Computed values

r2SCAN+rVV10 run on PdSn4P2 in P2/m finished: ωp = 3.33 eV, root-mean-square Fermi velocity = 6.52 ×10⁵ m/s, ρ0λ product = 31.9 ×10⁻¹⁶ Ω m², smallest intraband plasma frequency = 2.41 eV, ωp,max = 4.36 eV, figure of merit ρλ along the optimal transport axis = 20.5 ×10⁻¹⁶ Ω m²
r2SCAN meta-GGA run on LiMnBr4 in No. 10 finished: average manganese spin moment with its induced spin polarisation included = 3.99 μ_B
r2SCAN+rVV10 run on TiTa2Se6 in C2/m finished: mean imaginary dielectric constant ε₂ due to interband transitions at wavelengths of 800 to 2500 nm = 12
r2SCAN meta-GGA run on Ca2Ag6P5 in No. 139 finished: mean imaginary dielectric constant ε₂ due to interband transitions at wavelengths of 800 to 2500 nm = 12
r2SCAN+U run on SrNi2Fe2O7 in No. 139 finished: product of resistivity and electron mean free path along the least favourable axis = 468 ×10⁻¹⁶ Ω m²
r2SCAN meta-GGA run on LiBa2Ge3 in No. 70 finished: dNN(Ge–Ge) = 2.51 angstrom, shortest Li–Ge distance = 2.62 angstrom, shortest Ba–Ge distance = 3.42 angstrom
r2SCAN meta-GGA run on K3ZnH5 in I4/mcm finished: average QTAIM charge of K = 0.80 e, average QTAIM charge of Zn = 0.58 e, average QTAIM charge of H = -0.60 e
r2SCAN+U run on BiFeO4 in No. 88 finished: average electron effective mass = 0.20 m₀